Simulation summary

r²SCAN shifted to the HSE06 gap gives Ag2HO9P3 (P-1) an onset of direct absorption at 1 per μm of 4.65 eV, a computed onset above band gap of 0.71 eV, an onset of direct absorption at 10 per μm of 6.72 eV, a direct absorption at 589 nm of 0.00 per μm and an efficiency of an ideal solar cell 0.5 μm thick by direct absorption of 0.0 %.
r²SCAN+rVV10 predicts that C6H4O2N2 (P-1) has a hole mass (at 14° from [110]) of 6.6 m_e, a hole mass (at 16° from the normal to the ab plane) of 14 m_e and a hole mass (at 10° from [1−10]) of 38 m_e.
r²SCAN gives CaMgAuIn (Cmc21) an elastic constant (C44) of 24.9 GPa, an elastic constant (C55) of 46.4 GPa and an elastic constant (C66) of 29.6 GPa.
r²SCAN predicts that LaMgSrZn (F-43m) has a reflectance (450 nm) of 49 %, a reflectance (550 nm) of 71 %, a reflectance (633 nm) of 62 % and a reflectance (650 nm) of 60 %.
r²SCAN gives CoNi2Ta (P4/mmm) (remark: metallic, and in good metals electrons carry most of the heat) a bulk over shear modulus of 2.02, a longitudinal sound speed of 5.79 km/s, a transverse sound speed of 3.16 km/s, a mean sound speed of 3.53 km/s, a Debye temperature of 460 K and a minimum lattice thermal conductivity of 1.3 W/(m K).
r²SCAN predicts that NaO4ScZr (Pmc21) has a hole mass (along b) of 1.0 m_e, a hole mass (along a) of 4.0 m_e and a hole mass (along c) of 7.5 m_e.
r²SCAN+rVV10 gives K4Sb3 (Cmcm) an interband ε2 (0.5 eV) of 0.70, an interband ε2 (0.75 eV) of 1.6, an interband ε2 (1 eV) of 5.9, an interband ε2 (1.25 eV) of 2.4, an interband ε2 (1.5 eV) of 0.75 and an interband ε2 (2 eV) of 5.2.
r²SCAN gives AlCu5Y6 (Cmmm) an electrons per atom (filled shells, Y 4d) of 2.2, a band centre from the Fermi level (filled shells, Y 4d) of -2.02 eV, an electrons per atom (filled shells, Cu 3d) of 9.7, a band centre from the Fermi level (filled shells, Cu 3d) of -3.16 eV, an electrons per atom (filled shells, Al 3p) of 2.5 and a band centre from the Fermi level (filled shells, Al 3p) of -1.98 eV.